Simulation summary

Task: estimate the r²SCAN result for a lithium substitutional on palladium in tetragonal AgMgPd2 (space group P4/mmm, #123) (sublattice concentration 1/16) (remark: doubtful: the average over energy may be far from the value at the Fermi level itself, and can even change the other way).
Answer: density of states within about 0.4 eV of the Fermi level 0.275 states/eV per atom

Q: What does r²SCAN give for Cu substituting for Pd in Mg5PdZn2 (space group Fmmm) (1 in 4) (remark: doubtful)?
A: The density of states within about 0.4 eV of the Fermi level is 0.296 states/eV per atom.

Q: What does rev-vdW-DF2 give for monoclinic Pd2S3Se (space group P2_1, #4) (remark: doubtful: it relaxed to a cell whose proportions differ from the given one's by over 8%)?
A: The density of states within about 0.4 eV of the Fermi level is 0.264 states/eV per atom.

Task: estimate the HSE result for orthorhombic Ir2VW (space group Imma, #74).
Answer: density of states within about 0.4 eV of the Fermi level 0.409 states/eV per atom

Q: What does GGA-PBEsol give for V substituting for Ta (site 1 of 3) in Ta5In (space group C2/m) (1 in 20)?
A: The density of states within about 0.4 eV of the Fermi level is 0.875 states/eV per atom.

Task: estimate the DFT-LDA result for the neutral nitrogen vacancy (site 1 of 2) in rhombohedral N4Sc5 (space group R-3m, #166) (36-atom supercell).
Answer: density of states within about 0.4 eV of the Fermi level 0.378 states/eV per atom

Q: What does rVV10 give for trigonal S8SnTaW2 (space group P3m1, #156)?
A: The density of states within about 0.4 eV of the Fermi level is 0.237 states/eV per atom.

Q: What does r2SCAN+D3(BJ) give for a neutral S vacancy (site 1 of 4) in TiMo3S8 (space group Pmm2) (24-atom cell)?
A: The density of states within about 0.4 eV of the Fermi level is 0.207 states/eV per atom.

Q: What does BEEF-vdW give for a gallium substitutional on tin in hexagonal Pt2Si2Sn (space group P6_3/mmc, #194) (sublattice concentration 1/8)?
A: The density of states within about 0.4 eV of the Fermi level is 0.323 states/eV per atom.

Task: estimate the r²SCAN result for a titanium substitutional on hafnium in cubic Fe4HfMo (space group F-43m, #216) (sublattice concentration 1/4) (remark: doubtful).
Answer: density of states within about 0.4 eV of the Fermi level 0.784 states/eV per atom, spin polarisation near the Fermi level 39.78 %, net spin moment of the cell 38.69 μB and largest spin moment on one atom 2.617 μB

Q: What does MS-PBEl give for MgHfSb (space group Fmmm)?
A: The density of states within about 0.4 eV of the Fermi level is 0.429 states/eV per atom.

Task: estimate the DFT-LDA result for the neutral yttrium vacancy (next to 2 Cu and 5 Pd) in orthorhombic CuPd3Y4 (space group Pmm2, #25) (32-atom supercell).
Answer: density of states within about 0.4 eV of the Fermi level 0.700 states/eV per atom

Task: estimate the GGA-PBEsol result for rhombohedral Pd4PtSe8 (space group R-3m, #166).
Answer: density of states within about 0.4 eV of the Fermi level 0.428 states/eV per atom

Q: What does GGA-PBEsol give for orthorhombic FeZr3 (space group Cmcm, #63)?
A: The density of states within about 0.4 eV of the Fermi level is 1.228 states/eV per atom.

Q: What does HSE give for a neutral boron interstitial in tetragonal Ga3La2SnZn4 (space group P-4m2, #115) (30-atom supercell)?
A: The density of states within about 0.4 eV of the Fermi level is 0.280 states/eV per atom.

Task: estimate the r²SCAN result for tetragonal AuBa2Ge3In4 (space group P-4m2, #115).
Answer: density of states within about 0.4 eV of the Fermi level 0.356 states/eV per atom

Q: What does r2SCAN+SOC give for a bismuth substitutional on scandium in cubic BaO3Sc (space group Pm-3m, #221) (sublattice concentration 1/8)?
A: The density of states within about 0.4 eV of the Fermi level is 0.863 states/eV per atom.

Q: What does r2SCAN+SOC give for Zn substituting for Ga (next to 2 N) in Ga4NAs3 (space group Amm2) (1 in 16)?
A: The density of states within about 0.4 eV of the Fermi level is 0.155 states/eV per atom.

Task: estimate the LAK result for Y3RhAgPdGa3 (space group P-6).
Answer: density of states within about 0.4 eV of the Fermi level 0.661 states/eV per atom

Task: estimate the DFT-LDA result for tetragonal NNiSiSr (space group P4/nmm, #129).
Answer: density of states within about 0.4 eV of the Fermi level 0.359 states/eV per atom

Q: What does SG4 give for monoclinic F6InPt (space group C2/m, #12)?
A: The density of states within about 0.4 eV of the Fermi level is 0.344 states/eV per atom.

Q: What does GGA-PBEsol give for a neutral oxygen interstitial in monoclinic HfN7Zr6 (space group C2/m, #12) (28-atom supercell)?
A: The density of states within about 0.4 eV of the Fermi level is 0.278 states/eV per atom.

Task: estimate the r²SCAN result for neutral antisite rhodium on the zinc sublattice in rhombohedral Ca2Rh3Zn (space group R-3m, #166) (24-atom supercell).
Answer: density of states within about 0.4 eV of the Fermi level 0.695 states/eV per atom

Task: estimate the r²SCAN result for a neutral Co-on-Mo antisite in MoCo5 (space group R-3c) (36-atom cell).
Answer: density of states within about 0.4 eV of the Fermi level 0.956 states/eV per atom, spin polarisation near the Fermi level -47.86 %, net spin moment of the cell 46.27 μB and largest spin moment on one atom 1.905 μB

Q: What does DFT-LDA give for a zinc substitutional on silver in tetragonal AgCr2S4 (space group I4_1/amd, #141) (sublattice concentration 1/4)?
A: The density of states within about 0.4 eV of the Fermi level is 0.390 states/eV per atom, the spin polarisation near the Fermi level is 84.22 %, the net spin moment of the cell is 21.07 μB and the largest spin moment on one atom is 2.991 μB.

Task: estimate the v2-sregTM result for trigonal AlSiY (space group P31m, #157).
Answer: density of states within about 0.4 eV of the Fermi level 0.409 states/eV per atom

Q: What does r²SCAN give for a neutral N-on-C antisite (next to 6 Hf) in Hf3Zr2C2N3 (space group Cm) (30-atom cell)?
A: The density of states within about 0.4 eV of the Fermi level is 0.243 states/eV per atom.

Task: estimate the MS0 result for a magnesium substitutional on indium (10-fold site) in cubic AgIn3 (space group Pm-3m, #221) (sublattice concentration 1/18) (remark: doubtful).
Answer: density of states within about 0.4 eV of the Fermi level 0.394 states/eV per atom

Q: What does LAK give for the neutral bismuth vacancy in trigonal Bi2Hf6Si (space group P31m, #157) (27-atom supercell)?
A: The density of states within about 0.4 eV of the Fermi level is 0.527 states/eV per atom.

Task: estimate the HSE result for the neutral zinc vacancy (next to 2 Ag and 10 Zn) in hexagonal AgZn5 (space group P-62m, #189) (36-atom supercell).
Answer: density of states within about 0.4 eV of the Fermi level 0.171 states/eV per atom

Task: estimate the r²SCAN result for Au substituting for Pd in PdNb2S4Se2 (space group C2/m) (1 in 5).
Answer: density of states within about 0.4 eV of the Fermi level 0.181 states/eV per atom

Q: What does r2SCAN-L give for tetragonal Ta4W5 (space group I4/mmm, #139)?
A: The density of states within about 0.4 eV of the Fermi level is 0.695 states/eV per atom.